DFT results

the reaction CH2CH* → CH2* + CH* on Mo/Si-terminated tetragonal MoSi2(110) was studied in r2SCAN+rVV10//rev-vdW-DF2 (remark: the same calculation in rev-vdW-DF2 missed its lab check), where its activation barrier from the adsorbed reactant equals 0.80 eV.

the reaction Cu(P(CH3)3)(acac)* → Cu(CH3C(O)CHC(CH2)O)(P(CH3)3)* + H* on Al-terminated θ-CuAl2(001) precovered with 15.9 Al per nm² (1.83 nm² cell, acac: acetylacetonate) was studied in rev-vdW-DF2 (remark: this method missed its lab check on clean surfaces' barriers; an adsorbed state may be short-lived; the surface itself rearranges), where its activation barrier from the adsorbed reactant equals 1.18 eV.

Within rev-vdW-DF2, HCHO* → CH2* + O*, Ru(0001), 3.1 Me-amd nm⁻² precoverage (1.59 nm² cell, Me-amd: N,N'-dimethylacetamidinate) (remark: this method missed its lab check on clean surfaces' barriers) is found to have an activation barrier from the adsorbed reactant of 0.87 eV and a reverse activation barrier from the separately adsorbed products of 1.98 eV.

Within rev-vdW-DF2, CH3CH(CH2)CH3 ligand loss, Al(CH3CH(CH2)CH3)2(C5H5)(ads) → Al(CH3CH(CH2)CH3)(C5H5)(ads) + CH3CH(CH2)CH3(ads), on the Al-terminated NiAl(100) surface (remark: this method missed its lab check; a bond is so stretched that an adsorbate may be little more than its pieces; an adsorbate's ring lies on the surface, and has nearly left its metal) is found to have an activation barrier from the adsorbed reactant of 0.73 eV.

Within RPBE//rev-vdW-DF2, HCOOH(a) → HCO(a) + OH(a) on Ir(111) precovered with 2.9 × 10¹⁴ PF3/cm² (supercell area of 1.03 nm²) is found to have an activation barrier from the adsorbed reactant of 0.77 eV, a reverse activation barrier from the separately adsorbed products of 0.28 eV and an energy of the transition state less that on the clean surface, both relative to the gas of 0.17 eV.

Within rev-vdW-DF2, the reaction SiHCl3* → SiCl3* + H* on Si-terminated Mo3Si(110) precovered with 8.9 Cl per nm² (1.35 nm² cell) (remark: this method missed its lab check on clean surfaces' barriers; the layer rearranges into a higher form than its reference, and a lower one may exist; DFT didn't follow the whole path) is found to have an activation barrier from the adsorbed reactant of 2.58 eV and an energy of the transition state relative to the gas-phase reactant of 2.28 eV.

Within RPBE//rev-vdW-DF2, N2O* → N2* + O* on acac-precovered Rh(111) (1.9 acac/nm²) (1.57 nm² cell, acac: acetylacetonate) (remark: the reactant is unbound in this method, so this means little) is found to have an activation barrier from the adsorbed reactant of 0.10 eV.

the reaction AlH3(N(CH3)3)* → AlH2(N(CH3)3)* + H* on Mo(110) precovered with 2.9 (CH3)3CN per nm² (1.75 nm² cell) was studied in rev-vdW-DF2 (remark: this method missed its lab check on clean surfaces' barriers; it may split as it lands), where its activation barrier from the adsorbed reactant equals 0.19 eV.

Within optB88-vdW//rev-vdW-DF2, the dissociation of adsorbed SiCl4 into adsorbed SiCl3 and Cl on PF3-precovered Ni/Si-terminated NiSi(111) (2.6 PF3/nm²) (supercell area of 1.16 nm²) (remark: the same calculation in rev-vdW-DF2 missed its lab check on clean surfaces' barriers) is found to have an activation barrier from the adsorbed reactant of 0.69 eV, an energy of the transition state relative to the gas-phase reactant of 0.14 eV and an energy of the transition state less that on the clean surface, both relative to the gas of 0.11 eV.

H transfer from adsorbed SiH3N(CH3)2 to the surface, leaving adsorbed SiH2N(CH3)2, on Si-terminated C54-TiSi2(111) already bearing 8.8 CH3 per square nanometer (supercell area of 1.36 nm²) was studied in optB88-vdW//rev-vdW-DF2 (remark: the same calculation in rev-vdW-DF2 missed its lab check on clean surfaces' barriers; the surface itself rearranges; an adsorbed state may be short-lived; it may split as it lands; the barrier may be far too high, as the path may not begin at the reactant's lowest pose; the layer rearranges into a higher form than its reference, and a lower one may exist; may include a further rebuilding of the surface), where its activation barrier from the adsorbed reactant equals 1.30 eV.

Within RPBE//rev-vdW-DF2, the reaction Hf(CH3O)(MeCp)(CH3)* → Hf(CH3O)(CH3)* + (MeCp)* on Si-terminated HfSi(210) (axes b < c < a) (remark: the barrier may be too low, as DFT didn't follow the whole path; a much lower path may exist) is found to have an activation barrier from the adsorbed reactant of 1.67 eV.

Within RPBE//rev-vdW-DF2, the reaction Al(MeCp)I2* → Al(MeCp)I* + I* on Al-terminated D023-ZrAl3(110) is found to have an activation barrier from the adsorbed reactant of 0.08 eV and an energy of the transition state relative to the gas-phase reactant of -0.92 eV.

Within rev-vdW-DF2, the reaction Ni(iPr-dad)2* → Ni(CH3CH(CH3)NCHCHNC(CH3)CH3)(iPr-dad)* + H* on Ni(111) (iPr-dad: 1,4-diisopropyl-1,4-diazabutadiene) (remark: this method missed its lab check; the barrier may be far too high, as the path may not begin at the reactant's lowest pose) is found to have an activation barrier from the adsorbed reactant of 0.75 eV and an energy of the transition state relative to the gas-phase reactant of -2.24 eV.

the reaction SiBrCH3* → CH3* + SiBr* on Si-terminated ZrSi2(021) (axes c < a < b) was studied in RPBE//rev-vdW-DF2, where its activation barrier from the adsorbed reactant equals 1.40 eV.

Within optB88-vdW//rev-vdW-DF2, the OC(O)CC(O)O* fragmentation step giving CC(O)O* + CO2* on an Pt(111) slab (remark: the same calculation in rev-vdW-DF2 missed its lab check) is found to have an activation barrier from the adsorbed reactant of 0.75 eV.

Within optB88-vdW//rev-vdW-DF2, H atom transfer from adsorbed CH3NH2 to the Si-terminated Mo5Si3(110) surface, leaving CH3NH* (remark: the same calculation in rev-vdW-DF2 missed its lab check) is found to have an activation barrier from the adsorbed reactant of 0.84 eV and an energy of the transition state relative to the gas-phase reactant of -0.27 eV.

Within rev-vdW-DF2, the reaction Cu(dmap)* → Cu(CH3N(CH3)CH2C(CH3)O)* + H* on Al/Cu-terminated η2-CuAl(001) (axes b < c < a) (dmap: 1-dimethylamino-2-propoxide) (remark: this method missed its lab check; the barrier may be too low, as DFT didn't follow the whole path) is found to have an activation barrier from the adsorbed reactant of 1.41 eV.

Si2Cl6* ⟶ SiCl2SiCl3* + Cl* on a 2.7 nm⁻² EtCp-precovered, Si-terminated CoSi2(111) surface (supercell area of 1.49 nm²) was studied in r2SCAN+rVV10//rev-vdW-DF2 (remark: the same calculation in rev-vdW-DF2 missed its lab check on clean surfaces' barriers; the barrier may be too high, as the path starts above the reactants' lowest state; the layer rearranges into a higher form than its reference, and a lower one may exist; the barrier may be too low, as DFT didn't follow the whole path), where its activation barrier from the adsorbed reactant equals 2.10 eV and its energy of the transition state relative to the gas-phase reactant equals 1.65 eV.

the reaction Al(N(CH3)2)(EtCp)* → Al(EtCp)* + N(CH3)2* on Al/Ru-terminated RuAl(110) was studied in optB88-vdW//rev-vdW-DF2 (remark: the same calculation in rev-vdW-DF2 missed its lab check; an adsorbate's ring lies on the surface, and has nearly left its metal), where its activation barrier from the adsorbed reactant equals 0.90 eV.

the reaction HfH(cyclo[CCHCHCHCH])Cp(NH)* → HfH(cyclo[CCHCHCHCH])(Cp)* + NH* on Hf/N-terminated HfN(100) was studied in r2SCAN+rVV10//rev-vdW-DF2 (remark: the same calculation in rev-vdW-DF2 missed its lab check), where its activation barrier from the adsorbed reactant equals 1.66 eV.

N atom transfer from adsorbed CH3C(CH3)N to the Al-terminated Ni2Al3(10-11) surface, leaving CH3CCH3* was studied in r2SCAN+rVV10//rev-vdW-DF2 (remark: the same calculation in rev-vdW-DF2 missed its lab check), where its activation barrier from the adsorbed reactant equals 0.75 eV.

Within optB88-vdW//rev-vdW-DF2, SiF3(a) → SiF2(a) + F(a) on Ti5Si3(0001)-Si/Ti (remark: the same calculation in rev-vdW-DF2 missed its lab check; the program warned about an electronic state) is found to have an activation barrier from the adsorbed reactant of 0.95 eV.

Within r2SCAN+rVV10//rev-vdW-DF2, the reaction SiHCl3* → SiHCl2* + Cl* on Si-terminated PtSi(011) (axes b < a < c) precovered with 3.8 CH2CHCH2 per nm² (supercell area of 1.58 nm²) (remark: the same calculation in rev-vdW-DF2 missed its lab check on clean surfaces' barriers; the barrier may be too high, as the path starts above the reactants' lowest state; the layer rearranges into a higher form than its reference, and a lower one may exist; DFT didn't follow the whole path) is found to have an activation barrier from the adsorbed reactant of 1.73 eV, a reverse activation barrier from the separately adsorbed products of 2.55 eV and an energy of the transition state relative to the gas-phase reactant of 1.26 eV.